Simulation summary

the reaction Mo(NH)(PF3)4* → Mo(NH)(PF3)3* + PF3* on Mo/N-terminated β-Mo2N(001)
functional: rev-vdW-DF2
remark: further bonds break past the saddle
TS Mo···P distance (bond cleavage): 3.65 Å
absolute value of the transition-state imaginary frequency, frozen slab: 80 cm^-1
net charge on the adsorbate at the saddle point (Bader partitioning): -2.01 e
ZPE correction to the forward barrier: -0.04 eV